Simulation summary

Compound, Case, Method, Remark, e33 [C/m2], e31 [C/m2], e32 [C/m2], e15 [C/m2], e24 [C/m2]
"Pca21-phase HfO2 in which Zr fills adjacent cation planes normal to b in turn, on 75% of the cation sites", "stress-free, Zr24Hf8O64 cell, single domain, axis 1 the long one and 3 along the polarization as counted from fluorite", GGA-PBEsol, not checked against measurements, -1.51, -1.56, -1.69, -0.25, 0.75